- amorphous multicomponent oxide with In, Ga and Zn cations in a mole ratio of 1:1:2, O atom (bonded to 1 Ga and 2 Zn; 2.95 Å from the defect) at an O vacancy holding one H (charge -1; as H on metal; the missing O was bonded to 2 Ga and 1 Zn; nearest metals In at 1.8 Å, Zn at 2.1 Å, Ga at 2.7 Å, In at 3.0 Å and Ga at 3.1 Å): HSE06 on r2SCAN geometries (remark: such values missed their lab check; a learned potential made the glass; it may ionize in a larger cell; metals trap two of the electrons, and in HSE06 such forms are almost never as stable as charge +1) C_Q(¹⁷O) 6.06 MHz
- alpha-quartz SiO2 (P3_221), germanium–vacancy complex (Ge(Si)–Va(O)), charge +1, spin 1/2, about C1 symmetry, nucleus: O with 2 Si at 1.61 Å, 4.28 Å from the atom with the most spin: HSE06 (remark: this charge is never the stable one) p-orbital spin population in the atom's PAW sphere 0.003 electrons
- Si(OCH3)3(CH2CH2CH3)···SiH(OSiH3)3 reactant complex on the gas-phase pathway to SiH(OCH3)2(CH2CH2CH3) + Si(OCH3)(OSiH3)3, singlet; second reactant: a molecular model of a hydride; surface modeled: silica: ωB97X-D3(BJ) S_rel (298 K, 1 bar, separated reactants as zero) -204.8 J/(mol K), Hirshfeld charge of the first reactant fragment 0.13 e
- amorphous In-Ga-O with In:Ga = 1:2, 12 O atoms (those within 4 Å of the defect) at an O vacancy (charge +2; the missing O was bonded to 2 In and 2 Ga; nearest metals In at 2.1 Å, Ga at 2.4 Å, Ga at 2.5 Å, In at 2.5 Å and Ga at 3.6 Å): r2SCAN (remark: not checked against measurements; a learned potential made the glass; without the cell's charged background, about 0.2 eV higher per unit of positive charge) average initial-state O 1s core-level binding energy shift relative to the same atoms in the defect-free structure 0.30 eV
- the gas-phase dissociative ionization e⁻ + CrF3 → CrF2⁺ + F + 2 e⁻: r2SCAN-D4//ωB97X-D3(BJ) (remark: not checked against measurements) 0 K thermochemical limit for the reaction 14.49 eV
- bare monoclinic ZrO2(-111), intact adsorbed MeOH, coverage 0.75 per nm²: r2SCAN on r2SCAN+rVV10 geometries adsorption-induced vacuum level shift ΔE_vac (relative to the surface without adsorbate) -0.33 eV
- underdense amorphous InGaZnO4 of density 5.53 g/cm³, O atom (bonded to 1 In and 2 Ga; 3.06 Å from the defect) at an O vacancy (charge +2; the missing O was bonded to 1 Ga and 2 Zn; nearest metals Zn at 2.3 Å, Ga at 2.3 Å, Ga at 3.0 Å, Zn at 3.2 Å and Ga at 3.8 Å): HSE06 on r2SCAN geometries (remark: such values missed their lab check; a learned potential made the glass; includes a lasting rearrangement of the glass) C_Q(¹⁷O) 5.52 MHz
- gas-phase reaction B(NHMe)3 → B(NHMe)2 + NHMe: a collision-limit estimate on r2SCAN-D4//PBE0-D3(BJ) (remark: not checked against measurements) log10 of the upper limit to the high-pressure-limit rate constant (s⁻¹) at 200 °C -30.2, log10 of the upper limit to the high-pressure-limit rate constant (s⁻¹) at 300 °C -21.5, log10 of the upper limit to the high-pressure-limit rate constant (s⁻¹) at 400 °C -15.4
- SiCl2SiCl3* → SiCl3* + SiCl2* on Si-terminated CoSi2(111): optB88-vdW//rev-vdW-DF2 (remark: not checked against measurements) ΔE_rxn (species adsorbed separately) -0.60 eV
- IrAl (Pm-3m), interstitial P, most stable site, P next to 2 Al and 4 Ir: r2SCAN (remark: the real crystal is probably full of vacancies, unlike this ideal one) net Bader charge of phosphorus -0.99 e, P Bader volume 14.0 Å³
- Ti at the Σ3 (112)[1-10] symmetric tilt grain boundary of bcc Mo, 0.73 nm² per solute atom: RPBE (remark: the same calculation in r2SCAN missed its lab check) solute segregation energy to the lowest-energy site from a substitutional site in bulk Mo (negative if bound) 0.13 eV
- reaction Ir(acac)3* → Ir(CH3C(O)CC(CH3)O)(acac)2* + H* on Ir(111) precovered with 1.2 acac per nm², 1.61 nm² cell, acac: acetylacetonate: RPBE//rev-vdW-DF2 transition-state destabilisation relative to the clean surface, both energies referenced to the gas (positive = less stable) 1.16 eV
- gas-phase reaction TiCpMe3 → TiCpMe2 + Me: a collision-limit estimate on ωB97M-V//PBE0-D3(BJ) (remark: not checked against measurements) log10 of the upper limit to the high-pressure-limit rate constant (s⁻¹) at 200 °C -6.6, log10 of the upper limit to the high-pressure-limit rate constant (s⁻¹) at 300 °C -2.4, log10 of the upper limit to the high-pressure-limit rate constant (s⁻¹) at 400 °C 0.6
- O at an interstitial site in amorphous In-Ga-Zn oxide (In:Ga:Zn = 3:1:1 at. ratio), at a site where it rests at charge 0 as a peroxide ion, with O bonded to In at 2.26 Å, In at 2.29 Å, In at 2.31 Å, and O bonded to In at 2.27 Å, In at 2.28 Å, Fermi level at the conduction band minimum, against ½O2: r2SCAN (remark: a learned potential made the glass; not checked against measurements, and a related check on crystals missed; a single hole may be bound too weakly; one site in one model) E_f (q = -1) 0.23 eV
- hexagonal ZrBe2 (P6/mmm), r2SCAN-relaxed structure: LAK (remark: the lattice has imaginary phonons at 295 K in one or more functionals) a-axis ρ₀λ figure of merit in the constant-mean-free-path approximation 11.8 ×10⁻¹⁶ Ω m², ρλ along the c axis at constant λ 7.00 ×10⁻¹⁶ Ω m², ρλ product (constant mean free path, from the direction-averaged conductivity) 9.61 ×10⁻¹⁶ Ω m²
- gaseous ZnEtI, name: ethyliodozinc: ωB97M-V//ωB97X-D3(BJ) vertical ionization energy 9.44 eV